DFT results

formula; case; functional; remark; result
clean Si(100)-p(2×2) with buckled dimers; reaction SiH4 → SiH3* + H*, 1.18 nm² cell; r2SCAN+rVV10; -; "length of the new Si-Si bond in the product 2.35 Å; H–Si bond length of the newly formed bond in the product 1.49 angstrom"
clean Si(001)-(2×1) with one Ge atom in the nearest equivalent top-layer site not bonded to the reaction site; reaction SiH2Cl2(g) → SiHCl2* + H* (dissociative adsorption) at the two atoms of one dimer (bare Si and bare Si), 2.36 nm² cell; r2SCAN+rVV10; -; "d_Si-Si (new bond, final state) 2.32 angstrom; length of the newly formed H-Si bond in the product 1.49 angstrom"
4H-SiC(0001), otherwise H-terminated; reaction SiHCl3(g) → SiHCl2* + Cl* (dissociative adsorption) at two neighbouring top atoms (bare Si and bare Si), 0.98 nm² cell; r2SCAN+rVV10; -; "d_Si-Si (new bond, final state) 2.46 angstrom; length of the newly formed Cl-Si bond in the product 2.07 angstrom"
clean Si0.25Ge0.75(001)-(2×1) strained to Si (−3.0%); reaction SiH2Cl2(g) → SiHCl2* + H* (dissociative adsorption) at the two atoms of one dimer (bare Si and bare Si), 2.36 nm² cell; r2SCAN+rVV10; one random arrangement of the alloy; "d_Si-Si (new bond, final state) 2.32 angstrom; length of the newly formed H-Si bond in the product 1.49 angstrom"